zinc-blende GaAs (F-43m), Cu on Ga's site next to interstitial H, in its lowest form at each charge
functional: HSE06
algebraically smallest eigenvalue of P_ij, the elastic dipole tensor, in the 0 charge state (positive if the crystal expands): -1.8 eV
intermediate eigenvalue of the elastic dipole tensor in charge state 0 (positive for lattice expansion): 4.7 eV
maximum eigenvalue of the elastic dipole tensor P_ij for q = 0 (positive = expansive): 5.4 eV